Computed values

With RPBE, we obtain for Al3Sc in Pm-3m (L12 structure, P = 4 GPa held constant, [111] uniaxial tension, other stresses relaxed, stress and strain zeroed at the hydrostatic state) a Cauchy stress at 15% tensile strain of 16.4 GPa. With RPBE, we obtain for ZrN in Fm-3m (uniaxial deformation normal to the (111) planes, Poisson effect suppressed) (remark: past the first instability in r2SCAN) a Cauchy stress at 36% tensile strain of 72.5 GPa, a Cauchy stress at 39% tensile strain of 74.4 GPa, a Cauchy stress at 42% tensile strain of 75.5 GPa, a Cauchy stress at 45% tensile strain of 75.8 GPa, a Cauchy stress at 48% tensile strain of 75.2 GPa and a Cauchy stress at 51% tensile strain of 73.6 GPa. With RPBE, we obtain for InAs in F-43m (uniaxial tension along [100] superimposed on a constant hydrostatic tensile stress of 2 GPa, other stress components relaxed, stress and strain relative to the hydrostatic state) a Cauchy stress at 30% tensile strain of 9.81 GPa, a Cauchy stress at 32.5% tensile strain of 9.93 GPa, a Cauchy stress at 35% tensile strain of 9.97 GPa, a Cauchy stress at 37.5% tensile strain of 9.90 GPa, a Cauchy stress at 40% tensile strain of 9.78 GPa and a Cauchy stress at 42.5% tensile strain of 9.52 GPa. Calculations on ZnTe in F-43m (in tension along [111], other stresses relaxed) with PBEsol yield a Cauchy stress at 15% tensile strain of 8.24 GPa, a Cauchy stress at 16.2% tensile strain of 8.07 GPa and a Cauchy stress at 17.5% tensile strain of 7.67 GPa. With RPBE, we obtain for an ordered alloy with Co on 1 of 8 Ti sites in TiN in Fm-3m (neutral Ti7CoN8 cell of symmetry Fm-3m, in tension along [100], other stresses relaxed) a Cauchy stress at 15% tensile strain of 25.9 GPa and a Cauchy stress at 17.5% tensile strain of 25.1 GPa. Calculations on Fe in Im-3m (tensile loading in the [110] direction, uniaxial stress state) with r2SCAN (remark: functionals differ widely for this metal; past the first instability in PBEsol) yield a Cauchy stress at 15% tensile strain of 25.4 GPa, a Cauchy stress at 17.5% tensile strain of 28.7 GPa, a Cauchy stress at 20% tensile strain of 31.3 GPa, a Cauchy stress at 22.5% tensile strain of 33.3 GPa, a Cauchy stress at 25% tensile strain of 34.7 GPa and a Cauchy stress at 27.5% tensile strain of 35.7 GPa. Calculations on TiAl in P4/mmm (L10 structure, in uniaxial strain normal to (100), lateral lattice held) with r2SCAN (remark: run without spin, though a magnetic state lies lower at the highest stress) yield a Cauchy stress at 18% tensile strain of 22.9 GPa. Calculations on Ni2Al3 in P-3m1 (D513 structure, in tension along [10-10], other stresses relaxed) with r2SCAN yield a Cauchy stress at 1% tensile strain of 2.30 GPa, a Cauchy stress at 2.5% tensile strain of 5.51 GPa, a Cauchy stress at 5% tensile strain of 10.0 GPa, a Cauchy stress at 7.5% tensile strain of 13.7 GPa, a Cauchy stress at 10% tensile strain of 16.5 GPa and a Cauchy stress at 12.5% tensile strain of 18.5 GPa. Calculations on WC in P-6m2 (WC-type, [0001] tension under a constant hydrostatic pressure of 8 GPa, other stress components relaxed, stress and strain relative to the hydrostatic state) with r2SCAN (remark: past the first instability in r2SCAN) yield a Cauchy stress at 30% tensile strain of 118.9 GPa, a Cauchy stress at 32.5% tensile strain of 117.3 GPa and a Cauchy stress at 35% tensile strain of 114.5 GPa. With r2SCAN, we obtain for ZnS in F-43m (tensile loading in the [100] direction, uniaxial stress state) a Cauchy stress at 1% tensile strain of 0.62 GPa, a Cauchy stress at 2.5% tensile strain of 1.57 GPa, a Cauchy stress at 5% tensile strain of 3.32 GPa, a Cauchy stress at 7.5% tensile strain of 5.19 GPa, a Cauchy stress at 10% tensile strain of 7.20 GPa and a Cauchy stress at 12.5% tensile strain of 9.29 GPa. Calculations on RuSi in Pm-3m (uniaxial deformation normal to the (111) planes, Poisson effect suppressed) with RPBE (remark: past the first instability in r2SCAN) yield a Cauchy stress at 45% tensile strain of 30.5 GPa, a Cauchy stress at 48% tensile strain of 30.5 GPa, a Cauchy stress at 51% tensile strain of 30.5 GPa, a Cauchy stress at 54% tensile strain of 30.5 GPa, a Cauchy stress at 57% tensile strain of 30.4 GPa and a Cauchy stress at 60% tensile strain of 30.3 GPa. Calculations on VSi2 in P6_222 (C40-type structure, tensile axis [10-10], uniaxial stress state) with PBEsol yield a Cauchy stress at 1% tensile strain of 3.58 GPa, a Cauchy stress at 2.5% tensile strain of 8.35 GPa, a Cauchy stress at 5% tensile strain of 14.8 GPa, a Cauchy stress at 7.5% tensile strain of 19.7 GPa, a Cauchy stress at 10% tensile strain of 23.2 GPa and a Cauchy stress at 12.5% tensile strain of 25.5 GPa.